{"compound": "bare anatase TiO2(101)", "system": "etch step *Ti + *OH + HF(g) → *Ti-F + H2O(g) (HF turning OH into H2O; once the site has reacted with 1 HF), 1.16 nm² cell", "method": "r2SCAN+rVV10", "length of the new Ti-F bond in the product [Å]": 1.96}
{"compound": "Al/Sc-terminated (111) face of Al₃Sc with one titanium atom substituted at a top-layer aluminum site", "method": "BEEF-vdW on rescaled rev-vdW-DF2 geometries", "remark": "the same calculation in rev-vdW-DF2 missed its lab check on pure metals; not fully relaxed; magnetic, but relaxed without spin", "substitution energy (Ti taken from solid Ti, Al returned to solid Al) [eV]": 0.94, "segregation energy (from the like site 4.9 Å deep, negative if this site is favored) [eV]": 0.10}